Calculated properties

TlNiFe₂Cl₈ (Cm) | hybrid DFT (HSE06) | computed band gap 1.49 eV